Calculations on Ti$_3$V$_2$O$_9$(20$\bar{1}$) (C2/c) (O-terminated, with TiO, O and V$_2$O beneath, from the bulk band edges) with r2SCAN+U yield an electron affinity of 4.71 eV.
With r2SCAN+U, we obtain for the (110) surface of Ni3V2O8 (Cmce) (ending in O over half a plane of O and NiVO) a filled surface states above valence top of 0.36 eV, an empty surface states below conduction bottom of 0.18 eV and a tensile surface stress averaged over directions of 0.3 N/m.
With r2SCAN, we obtain for the (011) surface of IrIn3 (Pnma) (ending in In over In and Ir) a surface energy of 0.75 J/m2.
With HSE06, we obtain for the (11$\bar{2}$0) surface of NaBS$_2$ (sodium metathioborate) (R$\bar{3}$c) (terminated by Na (out of Na$_2$S), with NaS (out of Na$_2$S) and S beneath, from the bulk band edges) an electron affinity of 1.46 eV.
Calculations on Al vacancy in Ag2InAlO4 (P-3m1) with HSE06 yield a transition level above valence band (-1/-2) of 0.95 eV, a transition level below conduction band (-1/-2) of 1.10 eV, a transition level above valence band (-2/-3) of 1.26 eV and a transition level below conduction band (-2/-3) of 0.79 eV.
With r2SCAN with HSE06 band edges, we obtain for a Br substitutional on Se in Cu$_3$PSe$_4$ (copper selenophosphate) (I$\bar{4}$2m) (remark: further charges may be stable) a unpaired electrons (charge 0) of 1 and a unpaired electrons (charge -1) of 0.00.
With r2SCAN+U, we obtain for a chemically disordered alloy of LaV$_{0.375}$Sc$_{0.625}$O$_3$ (Pnma) a volume of 12.9 Å³/atom.
Calculations on electron self-trapping in Cu$_2$WO$_4$ (P$\bar{1}$) with r2SCAN yield a trapping energy of 0.13 eV, a level below conduction band of 0.41 eV, a distortion energy of 0.28 eV and a hopping barrier of 0.09 eV.
With r2SCAN, we obtain for the (01-12) surface of Ca2Zr7O16 (R-3) (ending in O over O, O, Zr and Ca) an outer atoms move out from slab middle (O) of -0.14 Å.
With HSE06, we obtain for a C substitutional on Al paired with a C substitutional on O in sapphire (alumina) (remark: a level of C_Al–C_O may be missing) a net spin moment (charge +3) of 0 μB, a net spin moment (charge 0) of 1 μB, a net spin moment (charge -1) of 0 μB and a net spin moment (charge -3) of 0 μB.
With r2SCAN+rVV10, we obtain for Ta$_5$Te$_2$ (I4/mmm) a volume of 21.1 Å³/atom.
Calculations on a Ge substitutional on P in Ag$_2$Cd$_3$P$_{10}$ (R3m) (3a site at (0, 0, 0.53)) with r2SCAN with HSE06 band edges yield a transition level above valence band (0/-1) of 0.56 eV and a transition level below conduction band (0/-1) of 0.97 eV.
Calculations on the (10-11) surface of CaAl2Ge2O8 (P-3) (ending in O over Al) with r2SCAN yield a filled surface states above valence top of 0.83 eV and a tensile surface stress averaged over directions of 0.4 N/m.
Calculations on the (101) surface of chalcopyrite ZnSiAs2 (I-42d) (ending in half a plane of As over Zn) with r2SCAN yield an empty surface states below conduction bottom of 0.26 eV and a tensile surface stress averaged over directions of 1.8 N/m.
With HSE06, we obtain for the (0001) surface of Sc2(SO4)3 (R-3c) (ending in Sc over 3 O, from the bulk band edges) an ionization energy of 8.73 eV.
With r2SCAN+rVV10 with HSE06 band edges, we obtain for a Mg substitutional on Ho in CsHoCdTe$_3$ (Cmcm) (remark: further charges may be stable) an emission width at 300 K (electron capture at charge 0) of 0.48 eV.